Relaxed structures from a DFT study of the etch step (*Ge)SiI3 + HCl(g) → *GeH + SiI3Cl(g) (HCl breaking the last Si-Ge back bond) on Ge(111), with one H on each top Ge atom

They can include metastable forms, forms that only their symmetry keeps from distorting, and reference structures, such as a clean host or a free molecule. Many lattices were held, and may come from another functional. Learned potentials proposed many of the starting structures, and made any amorphous part.

A slab (1 Cl, 54 Ge, 18 H, 3 I and 1 Si atoms), relaxed in r2SCAN+rVV10 with the first 27 atoms held:
77
Lattice="11.9997 0 0 -5.9999 10.3921 0 0 0 30" pbc="T T F"
H 0 0 6
H 4 0 6
H 8 0 6
H -2 3.464 6
H 2 3.464 6
H 6 3.464 6
H -4 6.928 6
H 0 6.928 6
H 4 6.928 6
Ge 0 0 7.541
Ge 4 0 7.541
Ge 8 0 7.541
Ge -2 3.464 7.541
Ge 2 3.464 7.541
Ge 6 3.464 7.541
Ge -4 6.928 7.541
Ge 0 6.928 7.541
Ge 4 6.928 7.541
Ge 0 2.309 8.358
Ge 4 2.309 8.358
Ge 8 2.309 8.358
Ge -2 5.773 8.358
Ge 2 5.773 8.358
Ge 6 5.773 8.358
Ge -4 9.237 8.358
Ge 0 9.237 8.358
Ge 4 9.237 8.358
Ge -0.001 2.31 10.796
Ge 4.002 2.311 10.795
Ge 7.999 2.311 10.796
Ge -2.002 5.775 10.796
Ge 2 5.774 10.798
Ge 6 5.775 10.798
Ge -4.001 9.24 10.795
Ge 0 9.235 10.795
Ge 3.998 9.238 10.797
Ge 2.003 1.157 11.61
Ge 6.002 1.151 11.612
Ge 9.999 1.155 11.615
Ge -0.001 4.619 11.614
Ge 4.001 4.618 11.619
Ge 8 4.62 11.618
Ge -2.002 8.084 11.615
Ge 2 8.082 11.618
Ge 6.001 8.086 11.616
Ge 6.003 1.149 14.053
Ge 2.004 1.16 14.05
Ge 9.999 1.156 14.058
Ge -0.003 4.621 14.056
Ge 4.002 4.621 14.066
Ge 8 4.623 14.062
Ge -2.008 8.085 14.059
Ge 1.995 8.083 14.061
Ge 5.997 8.088 14.06
Ge 0.007 0.009 14.835
Ge 4.001 0.002 14.844
Ge -2 3.464 14.843
Ge 1.998 3.466 14.841
Ge 6.005 3.455 14.835
Ge -0.008 6.928 14.839
Ge 3.999 6.934 14.835
Ge 2.004 10.39 14.847
Ge 7.993 6.931 14.852
H 0.025 0.034 16.383
H 4.001 0.011 16.396
H 6.028 3.424 16.385
H -1.994 3.464 16.394
H 1.995 3.454 16.392
H -0.012 6.925 16.388
H 3.999 6.942 16.373
H 7.995 6.928 16.403
H 2.002 10.388 16.397
Cl 5.353 8.681 18.635
I 5.021 5.074 18.899
I 1.903 7.562 18.946
Si 4.232 7.267 19.589
I 4.481 7.552 21.988

A slab (1 Cl, 54 Ge, 18 H, 3 I and 1 Si atoms), relaxed in r2SCAN+rVV10 with the first 27 atoms held:
77
Lattice="11.9997 0 0 -5.9999 10.3921 0 0 0 30" pbc="T T F"
H 0 0 6
H 4 0 6
H 8 0 6
H -2 3.464 6
H 2 3.464 6
H 6 3.464 6
H -4 6.928 6
H 0 6.928 6
H 4 6.928 6
Ge 0 0 7.541
Ge 4 0 7.541
Ge 8 0 7.541
Ge -2 3.464 7.541
Ge 2 3.464 7.541
Ge 6 3.464 7.541
Ge -4 6.928 7.541
Ge 0 6.928 7.541
Ge 4 6.928 7.541
Ge 0 2.309 8.358
Ge 4 2.309 8.358
Ge 8 2.309 8.358
Ge -2 5.773 8.358
Ge 2 5.773 8.358
Ge 6 5.773 8.358
Ge -4 9.237 8.358
Ge 0 9.237 8.358
Ge 4 9.237 8.358
Ge -0.001 2.315 10.795
Ge 4.004 2.319 10.791
Ge 8.006 2.315 10.795
Ge -1.997 5.77 10.789
Ge 2.006 5.777 10.808
Ge 5.998 5.777 10.808
Ge -4.01 9.234 10.789
Ge 0.013 9.233 10.789
Ge 4.001 9.243 10.808
Ge 2.008 1.153 11.578
Ge 6.002 1.151 11.58
Ge 10.004 1.16 11.631
Ge 0.005 4.623 11.62
Ge 8.004 4.624 11.617
Ge -1.998 8.086 11.567
Ge 2.012 8.081 11.649
Ge 5.993 8.081 11.649
Ge 4.003 4.625 11.654
Ge 2.022 1.149 13.999
Ge 6 1.145 14.003
Ge -1.997 8.096 13.985
Ge 10.01 1.156 14.08
Ge 0.009 4.62 14.066
Ge 4.006 4.597 14.123
Ge 8.009 4.622 14.06
Ge 1.993 8.088 14.113
Ge 6.015 8.09 14.114
Ge 0.04 0.028 14.839
Ge 7.986 0.025 14.843
Ge 1.99 3.425 14.846
Ge 6.031 3.426 14.832
Ge -1.991 3.468 14.849
Ge -3.955 6.936 14.832
Ge -0.037 6.937 14.831
Ge -1.989 10.385 14.806
Ge 4.006 6.924 14.922
H 0.14 0.096 16.378
H 7.897 0.085 16.384
H 1.959 3.322 16.384
H 6.087 3.316 16.368
H -1.992 3.476 16.4
H -3.848 6.975 16.373
H -0.148 6.983 16.37
H -1.991 10.345 16.351
Si 3.991 6.942 17.341
I 2.016 5.833 18.296
I 5.943 5.752 18.308
I 4.065 9.201 18.304
Cl 4.094 2.185 18.435
H 4.561 3.387 18.465

A slab (1 Cl, 54 Ge, 18 H, 3 I and 1 Si atoms), relaxed in r2SCAN+rVV10 with the first 27 atoms held:
77
Lattice="11.9997 0 0 -5.9999 10.3921 0 0 0 30" pbc="T T F"
H 0 0 6
H 4 0 6
H 8 0 6
H -2 3.464 6
H 2 3.464 6
H 6 3.464 6
H -4 6.928 6
H 0 6.928 6
H 4 6.928 6
Ge 0 0 7.541
Ge 4 0 7.541
Ge 8 0 7.541
Ge -2 3.464 7.541
Ge 2 3.464 7.541
Ge 6 3.464 7.541
Ge -4 6.928 7.541
Ge 0 6.928 7.541
Ge 4 6.928 7.541
Ge 0 2.309 8.358
Ge 4 2.309 8.358
Ge 8 2.309 8.358
Ge -2 5.773 8.358
Ge 2 5.773 8.358
Ge 6 5.773 8.358
Ge -4 9.237 8.358
Ge 0 9.237 8.358
Ge 4 9.237 8.358
Ge -0.002 2.306 10.787
Ge 3.999 2.318 10.796
Ge 8 2.306 10.787
Ge -2.003 5.776 10.786
Ge 2.004 5.776 10.804
Ge 5.993 5.776 10.804
Ge -4.008 9.231 10.798
Ge 0.007 9.232 10.798
Ge 3.999 9.234 10.808
Ge 2.003 1.151 11.591
Ge 5.997 1.153 11.59
Ge 10.001 1.155 11.612
Ge -0.001 4.617 11.585
Ge 8 4.615 11.589
Ge -1.999 8.085 11.598
Ge 4 4.624 11.655
Ge 2.008 8.077 11.655
Ge 5.994 8.076 11.655
Ge 2.001 1.144 14.02
Ge 5.994 1.147 14.018
Ge -0.008 4.612 14.013
Ge 8.008 4.608 14.017
Ge -1.999 8.085 14.03
Ge 10.002 1.158 14.052
Ge 4 4.593 14.127
Ge 1.994 8.08 14.124
Ge 6.014 8.079 14.126
Ge 0.006 0.021 14.845
Ge 7.993 0.026 14.834
Ge 1.962 3.437 14.829
Ge 6.037 3.438 14.838
Ge -1.996 3.468 14.825
Ge -3.963 6.898 14.834
Ge -0.026 6.904 14.833
Ge -2 10.391 14.826
Ge 4.004 6.916 14.939
H 4.006 0.002 16.377
H 0.035 0.108 16.385
H 7.957 0.116 16.373
H 1.869 3.382 16.369
H 6.128 3.388 16.38
H -1.99 3.509 16.37
H -3.87 6.842 16.375
H -0.102 6.847 16.376
Si 4.028 6.9 17.382
I 3.952 4.642 18.353
I 6.001 8.002 18.354
I 2.082 8.09 18.368
H 9.448 0.075 18.514
Cl 9.932 1.271 18.478
